Task: estimate the PBEsol on rescaled r²SCAN geometries result for the Co-H pair (Co on Cu's site and interstitial H) in Cu (Fm-3m) (108-site supercell, 1.63 Å apart, sharing 3 host neighbours, H beside 3 Cu) (remark: not checked against measurements; the functionals find different magnetic states).
Answer: Eb (positive if bound) 0.040 eV